* amorphous HfO₂ with 6.7×10¹⁴ OH/cm², reaction OctPO3H2 → C8H18O3P* + H* (by O-H scission; OctPO3H2 = octylphosphonic acid), 2.39 nm² cell, gas at 10 Pa: transition-state theory on HSE06-D3(BJ)//r²SCAN+rVV10 (remark: r2SCAN+rVV10 missed its lab check on sticking probabilities; a lower path may exist; one patch of a glass that a learned potential made; the product can fall back, so it assumes a further step that takes 1 s; with estimated vibrations) log10(net TOF / s⁻¹) at 150 °C, without competing reactions 4.2, log10(net TOF / s⁻¹) at 250 °C, without competing reactions 3.9, log10(net TOF / s⁻¹) at 350 °C, without competing reactions 3.3, log10(net TOF / s⁻¹) at 450 °C, without competing reactions 2.0
* bare TiN(100), (ethylcyclopentadienyl)(pyrrolyl)ruthenium adsorbed on a full inhibitor layer of aniline (bound by aniline → C6H6N* + ½ H2; 4.5 per nm²), 1.78 nm² cell: rev-vdW-DF2//r²SCAN+rVV10 (remark: not checked against measurements; its electronic state is in doubt) energy change on adsorption of the intact molecule (negative if bound) -0.53 eV